Calculated properties

Within PBEsol on HSE06 geometries, a F interstitial in bixbyite indium sesquioxide (Ia-3) (charge 0, spin 1/2, about C1 symmetry, nucleus: In with 5 O at 2.11 to 2.21 Å and 1 F at 2.12 Å, 3.16 Å from the atom with the most spin) is found to have an indium-115 quadrupole coupling constant eQV_zz/h of 221 MHz and a Voronoi spin population of the atom of -0.001 electrons.